(101)-oriented alpha-cristobalite SiO$_2$ with 4.9 Q3 Si-OH surface sites per nm², band of the Mg-O stretch of OH2 bonded to Mg (one mode per cell) at the reacting site before the step Mg-O-H* + Hf(NMe2)4 → Mg-O-Hf(NMe2)3* + HNMe2 (earlier: MgCp2 binds at O-H and loses Cp as CpH, then H2O replaces the grafted group's Cp with OH, releasing CpH), cell covering 1.6 square nanometres by r²SCAN+rVV10 (remark: not checked against measurements; other bonds also changed, which the equation doesn't show; less sure, as it couples to atoms that were held) -> IR intensity per cell with the field normal to the surface 29 km/mol